First-principles data

[PBEsol at r²SCAN's lattice] 3C-SiC (F-43m), C on Si's site next to P on Si's site, 3C polytype, charge +1, Cs symmetry: mean C–C distance (defect C to 4 neighbours) = 1.665 Å, mean separation of the defect's phosphorus atom from 4 neighbouring carbon atoms = 1.836 Å